Calculated properties

Formula  Case  Functional  Remark  Result
the gas-phase dissociative ionization e⁻ + AlH(NMe2)2 → AlH(NMe2)⁺ + NMe2 + 2 e⁻  -  ωB97M-V//ωB97X-D3(BJ)  not checked against measurements  0 K thermochemical threshold energy 10.52 eV
reaction of H3PO4 with the arsenic-doped oxide model cluster SiF3-OAs(OH)2 in water that breaks the Si–O bond  with 3 extra explicit water molecules and 1 M etchant, via an associative route  ωB97M-V/SMD//B3LYP-D4  this method missed its lab check; the change with temperature is unreliable  free energy of activation ΔG_act (80 °C, max. rise from reactants or any prior minimum) 58.1 kJ mol⁻¹; log10 of the Eyring rate constant per bond (s⁻¹) at 80 °C and 1 M etchant 4.3; free energy of activation ΔG_act (160 °C, max. rise from reactants or any prior minimum) 76.8 kJ mol⁻¹; log10 of the Eyring rate constant per bond (s⁻¹) at 160 °C and 1 M etchant 3.7
InGaZnO4:Sb (R3m) at a doping concentration of 7.7×10²⁰ cm⁻³ (6.25% of Ga replaced)  non-SOC calculation, crystal with distinct Ga and Zn layers, ordered array of charge-neutral dopants, undoped lattice constants from r2SCAN  TASK on r²SCAN geometries  not checked against measurements; one dopant per cell can't show mixed charge states  number of free carriers each dopant contributes to the host bands 0.00
monoclinic HfO2  (H_i + Zr_Hf) complex, charge +1, C1 symmetry, atom: the defect's H, with 1 O and 1 Hf as neighbours  r²SCAN  -  largest eigenvalue of the on-site force-constant matrix (all other atoms held fixed) 42.6 eV/Å²; intermediate principal value of the onsite force-constant tensor Φii (all other atoms clamped) 3.12 eV/Å²; on-site force constant along the softest direction (all other atoms fixed) 2.02 eV/Å²; harmonic ZPE(H) − ZPE(D) 89 meV
gas-phase dissociative electron attachment e⁻ + InMe(nPr) → InMe⁻ + nPr  -  ωB97M-V//ωB97X-D3(BJ)  not checked against measurements  0 K thermochemical threshold energy 0.83 eV
gaseous AlBr3(OMe2)  name: tribromo(dimethyl ether)aluminium  ωB97M-V//ωB97X-D3(BJ)  -  Al(3s) character of the attached electron's orbital after anion fragmentation 36 %; Br(4p) character of the attached electron's orbital after anion fragmentation 29 %; Al(3p) character of the attached electron's orbital after anion fragmentation 25 %; portion of the attached electron's MO in the fragmented anion not spanned by the occupied free-atom shells 9 %; RMS orbital radius r_rms of the additional electron in the fragmented negative ion 2.2 Å
HfO2 with an interfacial layer of SiO2 on Si0.75Ge0.25(001) strained to match silicon  interstitial H (charge -1; 1.4 Å into the amorphous SiO2 from the Si0.75Ge0.25/SiO2 interface at the channel's upper face; nearest its centre are H at 0.0 Å, Si at 1.5 Å and O at 2.4 Å) in a stack  PBEsol on HSE06 geometries  atoms' shifts narrowly missed their lab check; one small model of the interface; the alloy is an ordered stand-in  defect-induced initial-state Si 2p core-level shift for one atom 3.5 Å from the defect center -0.21 eV; defect-induced initial-state Si 2p core-level shift for one atom 3.7 Å from the defect center -0.20 eV; defect-induced initial-state O 1s core-level shift for one atom 3.7 Å from the defect center -0.12 eV; defect-induced initial-state O 1s core-level shift for one atom 3.8 Å from the defect center -0.11 eV; defect-induced initial-state Si 2p core-level shift for one atom 3.8 Å from the defect center -0.24 eV; defect-induced initial-state O 1s core-level shift for one atom 3.9 Å from the defect center 0.01 eV
dissociative (e,2e) reaction of gas-phase ZnO yielding Zn⁺ and atomic O  -  B2GP-PLYP-D3(BJ)//ωB97X-D3(BJ)  not checked against measurements; the neutral has a lower form  0 K thermochemical threshold energy 10.34 eV